DFT results

HAlO2, sheet, +2.4% uniaxial strain in its plane, at right angles to a shortest lattice vector, other dimensions held by DFT (PBE) -> VBM depth below vacuum 5.80 eV
InAl$_5$Te$_3$Se$_3$, 2D sheet by HSE06@PBE (remark: doubtful) -> VBM depth below vacuum 5.75 eV
CdCaCl$_4$, 2D sheet by PBE+D3(BJ) -> VBM depth below vacuum 8.05 eV
InLuAsCl, 2D sheet by PBE+D3(BJ) (remark: doubtful) -> VBM depth below vacuum 4.87 eV
ordered W$_{0.75}$Mo$_{0.25}$Te$_2$, 2D sheet by HSE06@PBE -> VBM depth below vacuum 4.81 eV
Bi$_5$SbSeTe$_8$, 2D sheet by r2SCAN meta-GGA -> VBM depth below vacuum 5.45 eV
GaTe (gallium(II) telluride), 2D sheet by PW91 -> VBM depth below vacuum 5.37 eV
VSeTe, 2D sheet, isotropic in-plane strain of +1% by DFT (PBE) -> VBM depth below vacuum 5.30 eV
Bi2Sb4Te9, sheet, -1% biaxial strain in its plane by rSCAN -> VBM depth below vacuum 5.27 eV
GeBi$_2$Te$_4$, 2D sheet by DFT (PBEsol) -> VBM depth below vacuum 5.16 eV
ordered Sn$_{0.5}$Ge$_{0.5}$HfO$_3$, 2D sheet, isotropic in-plane strain of +1.5% by SCAN (remark: doubtful) -> VBM depth below vacuum 6.17 eV
WSeTe, 2D sheet by HSE06@PBE -> VBM depth below vacuum 4.91 eV
ordered W$_{0.5}$Mo$_{0.5}$O$_3$, 2D sheet, isotropic in-plane strain of -0.75% by HSE03 (remark: doubtful) -> VBM depth below vacuum 9.13 eV
BiI3, sheet by DFT-LDA -> VBM depth below vacuum 6.55 eV
SnSe (tin(II) selenide), 2D sheet, isotropic in-plane strain of -1% by PW91 -> VBM depth below vacuum 4.29 eV
PbSnSSe, 2D sheet, isotropic in-plane strain of +0.75% by DFT-LDA (remark: doubtful) -> VBM depth below vacuum 4.01 eV
PtSnSe$_4$, 2D sheet, isotropic in-plane strain of +3% by DFT (PBEsol) -> VBM depth below vacuum 5.73 eV
ordered W$_{0.5}$Mo$_{0.5}$S$_{0.5}$Te$_{1.5}$, 2D sheet by DFT (PBE) (remark: doubtful) -> VBM depth below vacuum 4.69 eV
SnHfS$_4$, 2D sheet by DFT (PBE) -> VBM depth below vacuum 6.60 eV
HfSTe, 2D sheet, isotropic in-plane strain of +2.4% by r2SCAN meta-GGA (remark: doubtful) -> VBM depth below vacuum 5.21 eV
InSbSTe$_2$, 2D sheet by PW91 (remark: doubtful) -> VBM depth below vacuum 5.86 eV
ordered GeS$_{0.5}$Se$_{0.5}$, 2D sheet, isotropic in-plane strain of +1.2% by DFT-LDA (remark: doubtful) -> VBM depth below vacuum 5.03 eV
ZrSnS2Se2, sheet, +1% uniaxial strain along a shortest lattice vector by optB88-vdW -> VBM depth below vacuum 6.11 eV
Ga$_2$Ge$_2$S$_5$, 2D sheet, constrained to the Sc$_2$Ge$_2$S$_5$ lattice by vdW-DF -> VBM depth below vacuum 5.65 eV
MoW3S2Se6, sheet by LAK (remark: doubtful) -> VBM depth below vacuum 5.33 eV
ordered GaSe$_{0.5}$S$_{0.5}$, 2D sheet, isotropic in-plane strain of +0.5% by HSE06@PBE (remark: doubtful) -> VBM depth below vacuum 6.61 eV
GaIn$_5$Se$_6$, 2D sheet by r2SCAN+rVV10 (remark: doubtful) -> VBM depth below vacuum 6.19 eV
GeSe (germanium monoselenide), 2D sheet by DFT (PBEsol) -> VBM depth below vacuum 4.28 eV
MoSeTe, 2D sheet by HSE06 hybrid DFT (remark: doubtful: the step to a band edge, which was taken from another method's bands, may not hold here) -> VBM depth below vacuum 4.22 eV
Bi$_2$Se$_2$Te, 2D sheet, isotropic in-plane strain of -1% by DFT (PBE) -> VBM depth below vacuum 5.89 eV
PtMoSe3Te, sheet by r2SCAN meta-GGA (remark: doubtful) -> VBM depth below vacuum 5.59 eV
Sb2S3, sheet, +1.6% biaxial strain in its plane by DFT (PBE) -> VBM depth below vacuum 5.74 eV